First-principles data

amorphous form of Ga2O3, Ga atom (neighbours O at 1.81, 1.84, 1.85 and 1.91 Å; nearest metal Ga at 3.05 Å; 2.23 Å from the defect) at an O vacancy (charge +1; the missing O was bonded to 3 Ga; nearest metals Ga at 1.9 Å, Ga at 2.2 Å, Ga at 2.6 Å, Ga at 2.7 Å and Ga at 2.9 Å) / HSE06 on r²SCAN geometries (remark: not checked against measurements; a learned potential made the glass; this method's Ga and In couplings were 30 to 70% too small in two measured radicals; the isotropic part lacks core polarization; this form is never the stable one in HSE06) / A_iso(⁶⁹Ga): 39.3 MHz / principal ⁶⁹Ga hyperfine coupling constant of smallest magnitude: 36.7 MHz / intermediate-magnitude ⁶⁹Ga A-tensor principal component: 36.9 MHz / gallium-69 principal hyperfine parameter A of largest magnitude: 44.1 MHz
amorphous InGaZnO4 of low density (5.24 g/cm³), Ga atom (neighbours O at 1.86, 1.86, 1.91 and 1.92 Å; nearest metal Ga at 2.97 Å; 5.27 Å from the defect) at an O vacancy (charge +1; the missing O was bonded to 1 In and 2 Zn; nearest metals Zn at 1.7 Å, In at 2.2 Å, Zn at 2.3 Å, Zn at 3.7 Å and In at 4.0 Å) / DFT (r2SCAN) (remark: not checked against measurements; a learned potential made the glass; this method's Ga and In couplings were 30 to 70% too small in two measured radicals; the isotropic part lacks core polarization; this form is never the stable one in HSE06) / A_iso(⁶⁹Ga): 30.4 MHz / principal ⁶⁹Ga hyperfine coupling constant of smallest magnitude: 29.3 MHz / intermediate-magnitude ⁶⁹Ga A-tensor principal component: 29.7 MHz / gallium-69 principal hyperfine parameter A of largest magnitude: 32.0 MHz